Pm-3m HoRh(111) on P63/mmc Zn(0001); r²SCAN+rVV10; W_sep: 2.91 J/m²; shortest interfacial contact distance: 2.47 Å; work function of the film minus that of the substrate: -0.267 eV
Cu (111) (Fm-3m)/Pr2O2Se (0001) (P-3m1) interface; r²SCAN+rVV10 (remark: this method failed a lab check: work of separation); W_sep: 1.13 J/m²
P6/mmm LaGa2(0001) on R-3 ZnGeO3(0001); r²SCAN+rVV10 (remark: this method failed a lab check: work of separation); W_sep: 1.78 J/m²
NbTe2 (20-1) (C2/m)/TaN (100) (Fm-3m) interface; r²SCAN+rVV10; W_sep: 1.46 J/m²; shortest interfacial contact distance: 2.82 Å; work function of the film minus that of the substrate: 1.97 eV